Relaxed structures from a DFT study of interstitial Cu in Bi3SbTe6 (R-3m)

They can include metastable forms and reference structures, such as a clean host or a free molecule. Learned potentials proposed many of the starting structures, and made any amorphous part.

A periodic cell (Bi36CuSb12Te72, atomic moments summing to 0.6 μB), relaxed in r2SCAN+rVV10:
121
Lattice="-4.3691 -12.6126 10.4233 -13.1074 2.5225 10.4233 -13.1074 -2.5225 -10.4233" pbc="T T T"
Te -15.348 -3.811 -6.671
Te -17.466 -2.583 -3.752
Te -13.096 -2.519 -3.818
Te -15.334 -6.263 -3.74
Te -8.726 -2.578 -3.75
Bi -15.285 -8.82 -2.007
Sb -8.739 -5.071 -2.049
Sb -17.484 -5.049 -2.021
Bi -13.102 -5.03 -2.043
Bi -19.679 -1.279 -2.05
Bi -15.28 -1.273 -2.048
Bi -10.933 -1.272 -2.042
Bi -6.556 -1.281 -2.032
Te -15.286 -11.354 -0.001
Te -17.475 -7.563 0.002
Te -13.079 -7.552 0.018
Te -8.733 -7.556 0.012
Te -19.665 -3.786 -0.005
Te -15.285 -3.781 -0.007
Te -10.901 -3.789 -0.002
Te -6.555 -3.787 0.019
Te -21.849 -0.002 -0.011
Te -17.474 -0.002 -0.007
Te -8.739 0 0
Bi -19.667 -13.862 2.042
Bi -15.272 -13.862 2.04
Bi -21.837 -10.1 2.041
Sb -17.475 -10.088 2.012
Bi -13.125 -10.092 2.043
Bi -24.032 -6.296 2.049
Bi -19.645 -6.295 2.046
Bi -15.299 -6.29 2.041
Sb -21.846 -2.525 2.012
Bi -17.471 -2.54 2.035
Sb -13.088 -2.513 2.005
Sb -4.357 -2.503 2.02
Bi -10.923 -6.275 2.054
Bi -6.537 -6.276 2.067
Bi -26.205 -2.527 2.053
Bi -8.731 -2.533 2.058
Sb -8.732 -10.093 3.012
Te -17.481 -12.553 3.745
Te -24.087 -8.871 3.747
Te -19.609 -8.864 3.748
Te -15.375 -8.868 3.74
Te -13.125 -4.958 3.742
Te -19.737 -1.323 3.738
Te -15.228 -1.332 3.739
Te -21.849 -12.616 3.817
Te -13.11 -12.619 3.808
Te -26.214 -5.045 3.824
Te -21.85 -4.986 3.754
Te -17.482 -5.047 3.817
Te -8.744 -5.037 3.833
Te -4.355 -4.955 3.752
Te -23.973 -1.293 3.75
Te -10.988 -1.298 3.756
Te -6.5 -1.291 3.755
Te -11.132 -8.722 3.946
Te -6.347 -8.705 3.959
Te -19.596 -11.319 6.65
Te -21.832 -7.562 6.589
Te -4.303 -7.533 6.648
Te -8.736 0.001 6.597
Te -24.069 -11.322 6.652
Te -15.33 -11.321 6.664
Te -10.866 -11.322 6.681
Te -6.603 -11.323 6.67
Te -26.204 -7.609 6.665
Te -17.461 -7.613 6.662
Te -8.73 -7.616 6.666
Te -13.155 -7.534 6.658
Te -19.692 -3.751 6.664
Te -15.241 -3.755 6.693
Te -23.964 -3.748 6.656
Te -10.981 -3.75 6.671
Te -6.487 -3.743 6.671
Te -17.473 -0.059 6.658
Te -13.114 -0.067 6.676
Sb -26.204 -10.087 8.359
Bi -21.841 -10.092 8.352
Sb -17.494 -10.09 8.366
Bi -13.122 -10.087 8.389
Sb -8.745 -10.094 8.399
Bi -4.363 -10.086 8.375
Bi -24.02 -6.308 8.357
Bi -19.664 -6.315 8.356
Bi -15.303 -6.303 8.424
Bi -10.941 -6.314 8.384
Bi -6.541 -6.312 8.379
Bi -17.476 -2.535 8.423
Sb -13.118 -2.528 8.404
Bi -8.748 -2.516 8.37
Bi -15.311 1.246 8.391
Bi -10.921 1.254 8.368
Te -17.476 -12.598 10.413
Te -8.736 -12.603 10.418
Te -24.033 -8.836 10.418
Te -19.642 -8.843 10.424
Te -15.299 -8.834 10.435
Te -10.915 -8.83 10.417
Te -6.556 -8.832 10.409
Te -13.106 -5.046 10.432
Te -8.734 -5.044 10.419
Te -15.289 -1.262 10.433
Te -10.931 -1.267 10.418
Te -13.107 2.521 10.42
Te -17.498 -5.058 10.468
Cu -21.837 -7.575 10.92
Sb -13.091 -7.569 12.439
Bi -24.048 -11.379 12.458
Bi -19.644 -11.376 12.473
Bi -15.305 -11.341 12.478
Bi -10.907 -11.341 12.465
Bi -17.446 -7.568 12.488
Bi -15.268 -3.77 12.468
Te -17.488 -10.107 14.25
Te -13.114 -10.035 14.174
Te -15.212 -6.345 14.173
Te -21.875 -10.345 14.355
Te -15.237 -8.798 17.08

A periodic cell (Bi36CuSb12Te72, charge +1), relaxed in r2SCAN+rVV10:
121
Lattice="-4.3691 -12.6126 10.4233 -13.1074 2.5225 10.4233 -13.1074 -2.5225 -10.4233" pbc="T T T"
Te -13.087 -2.513 -10.382
Te -15.354 -3.813 -6.659
Te -13.101 -2.525 -3.782
Te -15.351 -6.278 -3.708
Te -17.474 -2.594 -3.713
Te -8.731 -2.583 -3.7
Bi -15.308 -8.842 -1.998
Sb -17.479 -5.058 -2.002
Bi -13.111 -5.04 -2.03
Sb -8.709 -5.03 -2.038
Bi -19.674 -1.271 -2.026
Bi -15.283 -1.269 -2.025
Bi -10.945 -1.256 -2.022
Bi -6.597 -1.217 -1.931
Te -19.66 -11.35 0.03
Te -15.288 -11.351 0.022
Te -21.848 -7.566 0.027
Te -17.474 -7.568 0.017
Te -13.097 -7.562 0.019
Te -8.732 -7.571 0.045
Te -24.023 -3.778 0.044
Te -19.658 -3.788 0.011
Te -15.287 -3.784 0.009
Te -10.922 -3.776 0.042
Te -6.56 -3.787 0.034
Te -21.848 0.003 0.013
Te -17.473 0.001 0.009
Te -4.366 0.007 0.042
Sb -21.91 -2.561 1.893
Sb -13.032 -2.556 1.895
Sb -17.468 -10.082 2.02
Bi -17.474 -2.549 2.027
Sb -4.36 -2.512 2.037
Bi -19.66 -13.855 2.074
Bi -15.265 -13.855 2.078
Bi -21.839 -10.095 2.062
Bi -13.103 -10.086 2.052
Bi -24.039 -6.318 2.072
Bi -19.652 -6.302 2.056
Bi -15.293 -6.301 2.051
Bi -10.916 -6.3 2.084
Bi -6.546 -6.283 2.088
Bi -26.219 -2.526 2.083
Bi -8.717 -2.523 2.088
Te -19.591 -8.861 3.749
Te -15.349 -8.859 3.747
Te -10.843 -8.867 3.731
Te -6.635 -8.866 3.738
Te -21.848 -4.961 3.719
Te -13.105 -4.952 3.726
Te -23.949 -1.305 3.727
Te -19.705 -1.284 3.75
Te -10.996 -1.31 3.732
Te -21.837 -12.604 3.827
Te -13.093 -12.601 3.814
Te -17.465 -12.531 3.756
Te -24.089 -8.871 3.76
Te -26.208 -5.045 3.83
Te -17.469 -5.042 3.806
Te -8.733 -5.039 3.835
Te -4.356 -4.963 3.766
Te -15.243 -1.29 3.757
Te -6.478 -1.289 3.767
Cu -17.466 -0.01 4.273
Te -21.842 -7.565 6.645
Te -8.745 -0.008 6.642
Te -24.093 -11.315 6.711
Te -19.597 -11.312 6.711
Te -15.348 -11.31 6.717
Te -10.867 -11.316 6.733
Te -6.618 -11.318 6.732
Te -26.216 -7.636 6.715
Te -17.472 -7.636 6.715
Te -13.109 -7.567 6.656
Te -8.743 -7.645 6.723
Te -4.374 -7.569 6.655
Te -19.709 -3.751 6.725
Te -15.24 -3.755 6.73
Te -10.993 -3.754 6.718
Te -6.494 -3.756 6.714
Te -23.961 -3.748 6.71
Te -13.116 -0.073 6.723
Te -17.48 -0.004 6.832
Sb -26.224 -10.089 8.423
Bi -21.849 -10.083 8.402
Sb -17.474 -10.09 8.426
Bi -13.108 -10.066 8.425
Bi -4.374 -10.069 8.415
Bi -24.026 -6.316 8.396
Bi -19.668 -6.333 8.406
Bi -15.274 -6.335 8.434
Bi -10.933 -6.32 8.421
Bi -6.55 -6.323 8.419
Sb -13.141 -2.546 8.419
Bi -8.742 -2.526 8.393
Bi -10.915 1.256 8.391
Sb -8.742 -10.09 8.451
Bi -17.473 -2.577 8.502
Bi -15.239 1.295 8.484
Te -17.473 -12.605 10.441
Te -24.03 -8.825 10.435
Te -19.655 -8.829 10.447
Te -13.128 -12.601 10.466
Te -15.296 -8.831 10.456
Te -10.923 -8.828 10.455
Te -17.477 -5.069 10.47
Te -13.109 -5.044 10.451
Te -15.285 -1.265 10.461
Sb -21.838 -7.482 12.329
Bi -24.049 -11.335 12.446
Bi -19.645 -11.342 12.456
Bi -15.308 -11.337 12.513
Bi -10.908 -11.333 12.499
Bi -17.474 -7.586 12.516
Sb -13.106 -7.566 12.453
Bi -15.272 -3.778 12.498
Te -21.848 -10.042 14.179
Te -13.108 -10.011 14.187
Te -15.224 -6.345 14.188
Te -17.487 -10.097 14.257
Te -15.237 -8.791 17.136

A periodic cell (Bi36CuSb12Te72, charge -1), relaxed in r2SCAN+rVV10:
121
Lattice="-4.3691 -12.6126 10.4233 -13.1074 2.5225 10.4233 -13.1074 -2.5225 -10.4233" pbc="T T T"
Te -15.342 -3.808 -6.696
Te -13.099 -2.529 -3.8
Te -15.342 -6.279 -3.704
Te -17.475 -2.6 -3.723
Te -8.724 -2.621 -3.712
Bi -15.279 -8.827 -1.971
Sb -17.477 -5.053 -2
Sb -8.73 -5.1 -1.974
Bi -13.094 -5.028 -2.025
Bi -19.68 -1.281 -2.035
Bi -15.27 -1.275 -2.035
Bi -10.919 -1.268 -2.044
Bi -6.565 -1.283 -2.031
Te -15.301 -11.366 0.006
Te -21.844 -7.57 0.004
Te -17.478 -7.564 0.011
Te -13.079 -7.541 0.026
Te -19.667 -3.793 -0.005
Te -15.287 -3.786 -0.008
Te -10.896 -3.769 -0.021
Te -6.553 -3.762 0.012
Te -21.868 -0.026 -0.017
Te -17.476 -0.024 -0.018
Te -8.73 -7.615 0.075
Bi -19.672 -13.868 2.021
Bi -15.268 -13.864 2.042
Bi -21.845 -10.113 2.021
Sb -17.49 -10.093 1.999
Bi -13.124 -10.083 2.029
Bi -24.035 -6.301 2.037
Bi -19.652 -6.305 2.041
Bi -15.302 -6.298 2.038
Bi -10.927 -6.273 2.026
Bi -6.533 -6.278 2.041
Bi -17.475 -2.551 2.027
Bi -26.205 -2.533 2.041
Sb -21.855 -2.54 1.993
Sb -13.093 -2.522 1.985
Bi -8.735 -2.544 2.045
Sb -4.359 -2.504 1.998
Sb -8.736 -10.103 3.457
Te -17.475 -12.542 3.724
Te -24.079 -8.87 3.726
Te -19.605 -8.869 3.729
Te -15.389 -8.871 3.712
Te -21.844 -4.98 3.732
Te -13.116 -4.93 3.71
Te -4.346 -4.921 3.721
Te -23.958 -1.302 3.733
Te -19.752 -1.343 3.701
Te -15.203 -1.34 3.697
Te -10.989 -1.299 3.726
Te -6.486 -1.289 3.725
Te -21.843 -12.618 3.787
Te -13.086 -12.61 3.785
Te -26.198 -5.041 3.806
Te -17.477 -5.049 3.796
Te -8.734 -5.037 3.807
Te -11.25 -8.62 3.892
Te -6.218 -8.63 3.909
Te -8.748 -0.011 6.623
Te -24.082 -11.313 6.712
Te -19.607 -11.307 6.709
Te -15.363 -11.301 6.709
Te -10.858 -11.315 6.688
Te -6.616 -11.324 6.688
Te -26.197 -7.631 6.732
Te -21.843 -7.571 6.654
Te -17.487 -7.622 6.727
Te -8.738 -7.632 6.692
Te -13.174 -7.531 6.695
Te -4.299 -7.535 6.702
Te -23.954 -3.769 6.717
Te -19.708 -3.772 6.731
Te -15.248 -3.763 6.726
Te -10.993 -3.755 6.699
Te -6.491 -3.756 6.702
Te -17.48 -0.084 6.697
Te -13.124 -0.088 6.699
Sb -26.17 -10.073 8.444
Bi -21.84 -10.084 8.41
Sb -17.516 -10.07 8.444
Bi -13.129 -10.096 8.391
Sb -8.745 -10.103 8.404
Bi -4.352 -10.094 8.396
Bi -24.007 -6.316 8.418
Bi -19.669 -6.318 8.418
Bi -15.3 -6.307 8.449
Bi -10.941 -6.32 8.396
Bi -6.545 -6.32 8.399
Bi -17.474 -2.534 8.45
Sb -13.116 -2.527 8.419
Bi -8.749 -2.519 8.386
Bi -15.307 1.251 8.394
Bi -10.918 1.258 8.381
Te -17.457 -12.613 10.39
Te -13.106 -12.612 10.421
Te -8.735 -12.596 10.411
Te -15.28 -8.845 10.433
Te -10.907 -8.837 10.412
Te -6.559 -8.836 10.411
Te -13.103 -5.046 10.442
Te -15.283 -1.263 10.442
Te -10.94 -1.278 10.412
Te -13.106 2.515 10.427
Te -23.982 -8.812 10.485
Te -19.702 -8.814 10.486
Te -17.49 -5.059 10.484
Cu -21.841 -7.569 11.363
Bi -24.041 -11.391 12.433
Bi -19.645 -11.389 12.435
Bi -10.913 -11.348 12.444
Sb -13.086 -7.573 12.419
Bi -15.313 -11.343 12.463
Bi -17.449 -7.566 12.462
Bi -15.27 -3.774 12.471
Te -13.103 -10.028 14.146
Te -15.179 -6.36 14.144
Te -17.49 -10.106 14.217
Te -21.845 -10.513 14.294
Te -15.22 -8.793 17.137

A periodic cell (Bi36CuSb12Te72, charge +1), relaxed in r2SCAN+rVV10:
121
Lattice="-4.3691 -12.6126 10.4233 -13.1074 2.5225 10.4233 -13.1074 -2.5225 -10.4233" pbc="T T T"
Te -15.363 -3.815 -6.677
Te -13.087 -2.522 -3.809
Te -15.335 -6.264 -3.745
Te -17.456 -2.577 -3.739
Te -8.734 -2.597 -3.73
Bi -19.672 -1.276 -2.05
Bi -15.25 -1.251 -2.065
Bi -15.303 -8.842 -2.04
Sb -8.736 -5.07 -1.993
Sb -17.486 -5.044 -2.028
Bi -13.102 -5.044 -2.048
Bi -10.929 -1.344 -1.959
Bi -6.571 -1.293 -2.036
Te -19.651 -11.336 0.02
Te -15.293 -11.348 0.004
Te -21.841 -7.563 0.015
Te -17.481 -7.576 0.011
Te -13.095 -7.578 0.018
Te -8.743 -7.569 0.029
Te -24.027 -3.783 0.012
Te -19.656 -3.779 0.006
Te -15.279 -3.766 0.011
Te -10.922 -3.81 0.035
Te -6.557 -3.79 0.024
Te -26.197 0 0.015
Te -21.852 -0.002 0.007
Te -13.112 0 0.031
Te -8.736 -0.009 0.032
Te -4.375 -0.006 0.024
Bi -19.723 -13.907 1.961
Bi -15.28 -13.89 2.024
Sb -17.504 -10.062 1.965
Bi -13.095 -10.092 2.033
Bi -15.286 -6.222 1.964
Sb -21.836 -2.522 2.03
Sb -4.365 -2.538 2.042
Bi -21.83 -10.082 2.084
Bi -24.033 -6.294 2.061
Bi -19.648 -6.281 2.055
Bi -10.906 -6.308 2.093
Bi -6.564 -6.303 2.073
Bi -26.211 -2.537 2.063
Bi -17.473 -2.531 2.07
Sb -13.089 -2.504 2.057
Bi -8.73 -2.535 2.079
Te -15.378 -8.835 3.749
Te -19.717 -1.285 3.744
Te -21.835 -12.623 3.819
Te -13.08 -12.64 3.841
Te -17.508 -12.549 3.754
Te -24.087 -8.859 3.778
Te -19.603 -8.85 3.757
Te -10.882 -8.875 3.782
Te -6.624 -8.865 3.79
Te -26.215 -5.046 3.837
Te -21.847 -4.98 3.766
Te -17.465 -5.048 3.814
Te -13.128 -4.986 3.76
Te -4.377 -4.993 3.775
Te -23.973 -1.301 3.756
Te -15.239 -1.298 3.776
Te -10.983 -1.295 3.782
Te -6.501 -1.3 3.775
Te -8.743 -5.053 3.855
Cu -15.265 -11.363 4.347
Te -21.833 -7.556 6.612
Te -13.1 -7.569 6.636
Te -4.361 -7.563 6.61
Te -17.475 -0.002 6.626
Te -8.727 0.001 6.608
Te -24.073 -11.309 6.679
Te -19.589 -11.292 6.689
Te -10.857 -11.315 6.705
Te -6.605 -11.317 6.68
Te -26.2 -7.623 6.682
Te -17.478 -7.626 6.71
Te -8.736 -7.627 6.679
Te -15.231 -3.752 6.69
Te -23.952 -3.744 6.68
Te -19.707 -3.744 6.688
Te -10.973 -3.75 6.683
Te -6.486 -3.74 6.679
Te -13.106 -0.065 6.682
Te -15.338 -11.316 6.882
Sb -26.223 -10.09 8.406
Bi -21.851 -10.068 8.375
Sb -8.745 -10.092 8.394
Bi -4.367 -10.078 8.379
Bi -24.013 -6.311 8.381
Bi -19.678 -6.3 8.403
Bi -15.284 -6.315 8.402
Bi -10.936 -6.306 8.397
Bi -6.553 -6.31 8.373
Bi -17.476 -2.522 8.403
Sb -13.116 -2.537 8.417
Bi -8.744 -2.516 8.394
Bi -15.312 1.238 8.377
Bi -10.915 1.241 8.369
Sb -17.551 -10.037 8.505
Bi -13.046 -10.041 8.469
Te -21.831 -12.606 10.438
Te -24.029 -8.811 10.438
Te -17.478 -5.046 10.449
Te -13.105 -5.044 10.443
Te -15.29 -1.26 10.438
Te -19.676 -8.817 10.455
Te -15.298 -8.821 10.462
Te -10.9 -8.817 10.454
Bi -23.972 -11.375 12.374
Bi -19.629 -11.337 12.509
Bi -15.293 -11.337 12.498
Bi -10.916 -11.337 12.502
Sb -21.846 -7.555 12.492
Bi -17.469 -7.566 12.508
Sb -13.096 -7.554 12.473
Bi -15.274 -3.771 12.487
Te -21.865 -10.043 14.18
Te -13.113 -10.026 14.204
Te -15.235 -6.339 14.199
Te -17.472 -10.088 14.277
Te -15.222 -8.788 17.102

A periodic cell (Bi36CuSb12Te72, charge +1), relaxed in r2SCAN+rVV10 with forces of up to 0.15 eV/Å left:
121
Lattice="-4.3691 -12.6126 10.4233 -13.1074 2.5225 10.4233 -13.1074 -2.5225 -10.4233" pbc="T T T"
Te -15.358 -3.818 -6.693
Te -15.332 -6.267 -3.765
Te -17.456 -2.578 -3.764
Te -13.082 -2.524 -3.833
Te -8.729 -2.596 -3.747
Bi -15.306 -8.843 -2.054
Bi -13.101 -5.046 -2.064
Bi -19.673 -1.277 -2.071
Bi -15.242 -1.257 -2.095
Bi -6.564 -1.292 -2.051
Sb -8.734 -5.07 -2.013
Sb -17.482 -5.043 -2.05
Bi -10.924 -1.342 -1.982
Te -19.652 -11.332 0.01
Te -15.293 -11.346 -0.008
Te -17.481 -7.573 -0.004
Te -13.094 -7.578 0
Te -8.744 -7.568 0.012
Te -19.656 -3.778 -0.013
Te -15.278 -3.769 -0.009
Te -10.921 -3.809 0.014
Te -6.557 -3.789 0.006
Te -26.193 0 -0.001
Te -21.85 -0.002 -0.01
Te -13.109 -0.004 0.006
Te -8.734 -0.009 0.014
Te -4.371 -0.003 0.009
Sb -17.51 -10.056 1.949
Bi -15.283 -6.22 1.943
Bi -19.714 -13.903 1.952
Bi -15.276 -13.89 2.01
Bi -13.099 -10.099 2.031
Bi -24.035 -6.29 2.041
Bi -19.647 -6.277 2.036
Bi -26.208 -2.539 2.045
Sb -21.83 -2.521 2.013
Sb -13.087 -2.502 2.039
Sb -4.363 -2.535 2.026
Bi -21.836 -10.079 2.07
Bi -10.907 -6.306 2.075
Bi -6.565 -6.3 2.059
Bi -17.471 -2.531 2.051
Bi -8.729 -2.534 2.063
Te -17.497 -12.542 3.741
Te -19.611 -8.844 3.741
Te -15.381 -8.832 3.739
Te -21.846 -4.979 3.745
Te -13.129 -4.983 3.741
Te -23.974 -1.301 3.739
Te -19.715 -1.285 3.725
Te -13.056 -12.657 3.829
Te -21.835 -12.621 3.803
Te -24.094 -8.853 3.761
Te -10.878 -8.873 3.763
Te -6.621 -8.864 3.77
Te -8.745 -5.051 3.838
Te -26.215 -5.046 3.824
Te -17.462 -5.045 3.795
Te -4.375 -4.99 3.76
Te -15.238 -1.295 3.758
Te -10.984 -1.294 3.765
Te -6.501 -1.301 3.759
Cu -15.217 -11.366 4.295
Te -21.834 -7.555 6.593
Te -13.103 -7.569 6.618
Te -4.366 -7.563 6.595
Te -17.47 -0.002 6.609
Te -8.73 0.001 6.588
Te -24.077 -11.312 6.658
Te -19.589 -11.293 6.669
Te -10.849 -11.314 6.689
Te -6.604 -11.317 6.666
Te -26.203 -7.622 6.666
Te -17.479 -7.622 6.69
Te -8.733 -7.623 6.662
Te -15.23 -3.752 6.675
Te -23.954 -3.745 6.658
Te -19.706 -3.746 6.668
Te -10.978 -3.75 6.666
Te -6.485 -3.743 6.659
Te -13.105 -0.062 6.663
Te -15.331 -11.318 6.85
Sb -26.225 -10.09 8.39
Bi -21.856 -10.068 8.356
Sb -8.744 -10.09 8.379
Bi -4.37 -10.076 8.368
Bi -13.048 -10.044 8.448
Bi -24.014 -6.31 8.36
Bi -19.679 -6.301 8.386
Bi -15.287 -6.315 8.387
Bi -10.938 -6.306 8.379
Bi -6.553 -6.308 8.357
Bi -17.475 -2.523 8.385
Sb -13.116 -2.534 8.403
Bi -8.745 -2.517 8.374
Bi -15.309 1.24 8.364
Bi -10.917 1.243 8.35
Sb -17.546 -10.042 8.48
Te -21.825 -12.612 10.41
Te -24.032 -8.81 10.42
Te -19.675 -8.82 10.429
Te -15.296 -8.823 10.441
Te -10.903 -8.817 10.439
Te -17.48 -5.044 10.433
Te -13.105 -5.042 10.425
Te -8.735 -5.039 10.418
Te -15.289 -1.26 10.425
Te -10.917 -1.26 10.41
Bi -23.957 -11.381 12.341
Bi -19.625 -11.339 12.483
Bi -15.292 -11.338 12.478
Bi -10.915 -11.336 12.487
Sb -21.842 -7.558 12.473
Bi -17.47 -7.567 12.487
Sb -13.099 -7.552 12.454
Bi -15.274 -3.77 12.473
Te -21.857 -10.048 14.157
Te -13.118 -10.024 14.185
Te -15.24 -6.339 14.182
Te -17.474 -10.091 14.254
Te -15.23 -8.785 17.087

A periodic cell (Bi18CuSb6Te36, atomic moments summing to 0.6 μB), relaxed in r2SCAN+rVV10:
61
Lattice="-4.3691 -2.5225 -10.4233 8.7383 5.045 -10.4233 0 -15.1351 0" pbc="T T T"
Sb 4.344 -7.572 -18.783
Bi 4.38 -0.048 -18.809
Te 4.352 -10.028 -17.07
Te 2.236 -6.326 -17.065
Te 2.083 1.204 -17.122
Te 4.359 -2.539 -16.995
Te 0.022 -5.047 -14.277
Te 4.387 2.534 -14.277
Te -0.037 -12.756 -14.177
Te 2.234 -8.805 -14.219
Te 6.509 -8.784 -14.203
Te 4.364 -5.099 -14.208
Te 2.045 -1.217 -14.177
Te 6.597 -1.227 -14.219
Bi 2.208 -11.359 -12.501
Bi 0.019 -7.559 -12.505
Sb 4.386 -7.548 -12.487
Bi -2.146 -3.816 -12.464
Bi 6.572 -3.771 -12.506
Bi 4.374 0.026 -12.5
Bi 6.567 3.792 -12.49
Bi -2.207 -11.339 -12.447
Bi 2.186 -3.807 -12.45
Sb -0.02 -15.145 -12.314
Te 4.363 -10.08 -10.461
Te 6.562 1.251 -10.462
Te -2.191 -13.863 -10.387
Te 0.004 -10.098 -10.425
Te -2.181 -6.311 -10.423
Te 2.185 -6.305 -10.425
Te 6.552 -6.3 -10.425
Te 0.007 -2.532 -10.387
Te 4.366 -2.513 -10.424
Te 2.186 1.263 -10.424
Sb 4.392 2.533 -8.531
Bi 2.184 -8.803 -8.401
Bi 6.517 -8.794 -8.387
Sb -0.015 -5.064 -8.36
Bi -2.197 -1.269 -8.359
Bi 6.577 -1.273 -8.402
Bi -0.004 -12.638 -8.349
Bi -2.203 -8.841 -8.344
Bi 4.351 -5.053 -8.345
Bi 2.162 -1.253 -8.349
Te 2.325 -11.393 -6.672
Te 4.407 0.143 -6.671
Te -2.227 -11.384 -6.63
Te 4.348 -7.564 -6.573
Te 0.006 -7.512 -6.642
Te -2.139 -3.828 -6.646
Te 2.137 -3.806 -6.629
Te -0.017 -0.011 -6.573
Cu 4.373 -12.606 -5.222
Te 0.011 -10.073 -3.854
Te 2.134 -6.286 -3.784
Te 0.019 -2.583 -3.778
Te 2.291 1.322 -3.726
Sb 0.026 -5.039 -2.064
Bi -0.009 -12.566 -2.041
Te 0 -7.567 -0.001
Te 0.001 0 -0.002

A periodic cell (Bi18CuSb6Te36, charge +1), relaxed in HSE06 with forces of up to 0.12 eV/Å left:
61
Lattice="-4.3691 -2.5225 -10.4233 8.7383 5.045 -10.4233 0 -15.1351 0" pbc="T T T"
Te 4.359 -5.057 -20.831
Sb 4.35 -7.487 -18.964
Bi 4.358 -0.032 -18.819
Te 4.365 -10.011 -17.104
Te 2.258 -6.338 -17.143
Te 4.349 -2.521 -17.051
Te 2.13 1.231 -17.128
Cu 4.385 2.526 -16.641
Te 2.24 -8.797 -14.154
Te 6.501 -8.795 -14.158
Te 4.364 -5.108 -14.162
Te 0.005 -5.038 -14.217
Te 6.607 -1.228 -14.154
Te 0.001 -12.672 -14.14
Te 2.132 -1.229 -14.141
Te 4.365 -12.612 -14.038
Sb -0.007 -15.138 -12.496
Bi -2.192 -11.35 -12.468
Sb 4.402 -7.567 -12.512
Bi 0.009 -7.54 -12.471
Bi -2.145 -3.786 -12.457
Bi 2.181 -3.789 -12.469
Bi 6.581 -3.789 -12.47
Bi 2.143 -11.304 -12.397
Bi 4.388 -0.059 -12.397
Bi 6.604 3.814 -12.401
Te -2.184 -13.876 -10.423
Te -0.023 -10.077 -10.411
Te 4.372 -10.08 -10.425
Te -2.184 -6.309 -10.437
Te 2.169 -6.307 -10.408
Te 6.552 -6.303 -10.436
Te -4.353 -2.513 -10.413
Te -0.003 -2.52 -10.425
Te 4.368 -2.547 -10.411
Te 2.184 1.262 -10.393
Te 6.563 1.26 -10.424
Sb 0.061 -5.101 -8.543
Sb 4.268 2.465 -8.535
Bi -0.037 -12.621 -8.36
Bi -2.214 -8.808 -8.351
Bi 2.177 -8.85 -8.367
Bi 6.521 -8.823 -8.397
Bi 4.372 -5.08 -8.35
Bi -2.169 -1.251 -8.368
Bi 2.158 -1.288 -8.362
Bi 6.53 -1.257 -8.368
Te -2.273 -11.374 -6.72
Te 2.246 -11.406 -6.718
Te 0.01 -7.486 -6.72
Te -2.117 -3.826 -6.68
Te 2.12 -3.848 -6.721
Te 4.351 0.083 -6.718
Te 4.36 -7.583 -6.629
Te -0.002 0 -6.623
Te 0.008 -10.088 -3.793
Te 2.127 -6.279 -3.739
Te 0.001 -2.584 -3.735
Te 2.248 1.299 -3.735
Sb 0.015 -5.016 -2.089
Bi 0.018 -12.576 -2.033

A periodic cell (Bi18CuSb6Te36, net moment 1 μB), relaxed in HSE06:
61
Lattice="-4.3691 -2.5225 -10.4233 8.7383 5.045 -10.4233 0 -15.1351 0" pbc="T T T"
Sb 4.357 -7.535 -18.889
Bi 4.392 0.026 -18.852
Te 4.384 -9.961 -17.18
Te 2.245 -6.323 -17.189
Te 4.363 -2.487 -17.115
Te 2.364 -13.733 -16.985
Te -0.013 -12.636 -14.206
Te 4.406 -12.557 -14.248
Te 2.234 -8.77 -14.196
Te 6.522 -8.751 -14.207
Te 0.004 -5.059 -14.215
Te 4.365 -5.063 -14.188
Te 2.131 -1.208 -14.214
Te 6.598 -1.196 -14.201
Sb 0.023 -15.091 -12.537
Bi -2.196 -11.306 -12.5
Bi 2.209 -11.318 -12.525
Bi 6.591 -11.297 -12.519
Bi 0.008 -7.534 -12.477
Sb 4.388 -7.546 -12.527
Bi 2.188 -3.763 -12.503
Bi -2.139 -3.748 -12.494
Bi 6.56 -3.744 -12.476
Bi 4.382 0.053 -12.532
Te 2.148 -13.864 -10.484
Te -2.175 -13.838 -10.466
Te 0.002 -10.085 -10.457
Te 4.381 -10.022 -10.473
Te -2.191 -6.278 -10.476
Te 2.193 -6.286 -10.473
Te 6.547 -6.27 -10.475
Te 0.002 -2.482 -10.466
Te 4.345 -2.472 -10.46
Te 6.587 1.286 -10.481
Cu 4.368 -12.584 -10.048
Sb -0.014 -5.018 -8.467
Bi -2.172 -16.357 -8.439
Bi -0.038 -12.592 -8.405
Bi -2.218 -8.797 -8.44
Bi 2.159 -8.778 -8.43
Bi 6.558 -8.768 -8.423
Bi 4.354 -5.038 -8.446
Bi 2.151 -1.258 -8.396
Bi 6.554 -1.263 -8.431
Sb 4.349 -12.591 -7.508
Te -0.014 -7.457 -6.765
Te -2.103 -3.785 -6.754
Te -0.009 -15.104 -6.659
Te -2.271 -11.342 -6.747
Te 4.366 -7.531 -6.69
Te 2.12 -3.822 -6.75
Te 1.992 -11.209 -6.541
Te 4.364 -0.199 -6.54
Te 2.224 -13.814 -3.781
Te -0.033 -10.034 -3.793
Te 2.141 -6.25 -3.767
Te 0.019 -2.538 -3.78
Bi 0.022 -12.542 -2.076
Sb 0.001 -4.995 -2.112
Te -0.008 -7.517 -0.051
Te 0.018 -15.089 -0.035
